- Ge, O–Si defect pair (O_i–Si_Ge): HSE06 total magnetisation (charge state 0) 0 Bohr magnetons
- MnPSe3 (01-12) (R-3), P termination above 2 Se, from the bulk band edges: r²SCAN+rVV10 E_vac − E_CBM 4.2 eV
- Na4P4O8N4H4·2H2O (11-1) (C2/c), H (out of PONH3) termination above OH (out of NaO2NH2), H (out of NaO2H), O, NaO2 (out of NaO2H), NaONH (out of NaO2NH2), PH, Na, PONH2 (out of PONH3) and NaPO: r2SCAN surface formation energy 0.4 J/m²
- α-SnO (P4/nmm), F on O's site next to a vacancy of O: HSE06 binding energy of the complex (positive if bound) for F_O (q = +1) + V_O (q = +2) -> (F_O-V_O) (q = +3) -0.17 eV, binding energy of the complex (positive if bound) for F_O (q = +1) + V_O (q = 0) -> (F_O-V_O) (q = +1) -0.01 eV
- C16H13ClO2S (P-1), O monovacancy (VO), 2i, frac. coords. 0.31 0.68 0.3, atomic μ fixed by the host's decomposition phases: r²SCAN+rVV10 with HSE06 band edges (remark: Its formation energy is below zero at every Fermi level, so either the crystal takes up this defect in bulk, or a competing phase that would limit it isn't listed) formation energy at the VBM for charge state 0 -1.27 eV
- In4O12Sn3 (P1), Cr-for-Sn substitution (CrSn), Wyck. 1a, frac. coords. 0.4 0.69 0.86: HSE06 (+2/+1) level relative to the valence band maximum 0.74 eV, (+2/+1) level's depth below the conduction band minimum 2.01 eV, (+1/0) level relative to the valence band maximum 1.23 eV, donor ionization energy (+1/0) 1.52 eV, acceptor ionization energy (0/-1) 1.98 eV, (0/-1) level's depth below the conduction band minimum 0.77 eV
- BaAgSeF (P4/nmm), (100) surface, ending in BaAgSeF over BaAgSeF: r2SCAN E − E_VBM of occupied surface states 0.31 eV, scalar surface stress ½ Tr f (positive if tensile) -0.2 N/m
- Al3Mn (001) (I4/mmm), 2 Al termination above MnAl and, on the other side, MnAl termination above 2 Al: r2SCAN mean specific surface energy 1.43 J/m², average tensile surface stress (τ11 + τ22)/2 1.9 N/m